First-principles data

Q: What does PET-MAD-S 1.6 (machine-learned potential) give for ordered Cd$_{0.75}$Hg$_{0.25}$S$_{0.75}$Se$_{0.25}$ (P4/mmm)?
A: The E$_f$ is -0.56 eV/atom.

Task: estimate the rev-vdW-DF2 result for Sr$_4$Se$_3$ (R-3m).
Answer: E$_f$ -1.78 eV/atom

Task: estimate the mBEEF result for CaWO$_4$ (calcium tungstate) (P2/c) (remark: doubtful: it includes the strain energy of another functional's geometry).
Answer: E$_f$ -2.83 eV/atom
In the lab, CaWO4 (scheelite, I41/a) shows a formation enthalpy of -1645.2 kJ/mol, or -2.8419 eV/atom (298.15 K).

Task: estimate the DFT (PBEsol) result for Cs$_2$Rb$_2$KCuP$_2$ (R-3m).
Answer: E$_f$ -0.22 eV/atom

Q: What does HSE06 hybrid DFT give for SrAuBi (I41md) (remark: doubtful: it includes the strain energy of another functional's geometry)?
A: The E$_f$ is -0.73 eV/atom.

Task: estimate the SG4 result for ordered LaZnSi$_{0.25}$Ge$_{0.75}$ (C2).
Answer: E$_f$ -0.69 eV/atom

Task: estimate the rSCAN result for Ta$_2$CrRu (Fm-3m).
Answer: E$_f$ -0.26 eV/atom

Q: What does PET-MAD-S 1.6 (machine-learned potential) give for Cu12Sn3Sb (Fmm2)?
A: The E$_f$ is 0.05 eV/atom.

Task: estimate the PET-OMat-S (machine-learned potential) result for ordered Sr$_{0.5}$Ca$_{0.5}$AuSn (P-3m1).
Answer: E$_f$ -0.72 eV/atom

Q: What does MACE-MPA-0 (machine-learned potential) give for SiZr$_3$SnO$_{10}$ (R3m)?
A: The E$_f$ is -2.73 eV/atom.

Q: What does SevenNet-0 (machine-learned potential) give for Ga$_2$AlB$_2$As$_5$ (R3m) (R3m order with 30% unlike pairs)?
A: The E$_f$ is -0.09 eV/atom.

Q: What does LAK give for K$_4$Au$_2$PBi (Amm2) (remark: doubtful: it includes the strain energy of another functional's geometry)?
A: The E$_f$ is -0.58 eV/atom.

Task: estimate the DFT-LDA result for RhNiCuAl (Pmmm).
Answer: E$_f$ -0.49 eV/atom

Task: estimate the PET-MAD-S 1.6 (machine-learned potential) result for Cu3AsSe4 (Pmn21).
Answer: E$_f$ -0.19 eV/atom
As measured, Cu3AsSe4 (I-42m) has a formation enthalpy of -157.2 kJ/mol, or -0.2037 eV/atom (298 K, EMF).

Q: What does LAK give for CrWP$_8$ (C2) (remark: doubtful: it includes the strain energy of another functional's geometry)?
A: The E$_f$ is -0.14 eV/atom.

Task: estimate the mBEEF result for Mn$_2$Al$_2$Si (P-3m1).
Answer: E$_f$ -0.17 eV/atom

Task: estimate the DFT (PBEsol) result for VMoNi8 (P4/m).
Answer: E$_f$ -0.15 eV/atom

Task: estimate the MACE-MPA-0 (machine-learned potential) result for BaZn$_2$Bi$_2$ (I4/mmm).
Answer: E$_f$ -0.39 eV/atom

Q: What does MACE-MPA-0 (machine-learned potential) give for Rh$_3$Co$_5$ (Pmm2)?
A: The E$_f$ is 0.04 eV/atom.

Q: What does DFT (PBEsol) give for Ti$_4$AlGeC$_2$ (P-6m2)?
A: The E$_f$ is -0.84 eV/atom.

Task: estimate the PET-OMat-S+D3(BJ) (machine-learned potential) result for MgAl$_2$S$_4$ (magnesium thioaluminate) (R-3m).
Answer: E$_f$ -1.27 eV/atom

Task: estimate the SevenNet-0 (machine-learned potential) result for ordered In$_{0.5}$Al$_{1.5}$O$_3$ (C2/m).
Answer: E$_f$ -2.60 eV/atom

Q: What does LAK give for MgScAl$_6$ (P4/mmm) (remark: doubtful: it includes the strain energy of another functional's geometry)?
A: The E$_f$ is -0.21 eV/atom.

Task: estimate the HSE06 hybrid DFT result for AlAgMo2O8 (aluminum silver molybdenum oxide) (P-3m1).
Answer: E$_f$ -1.96 eV/atom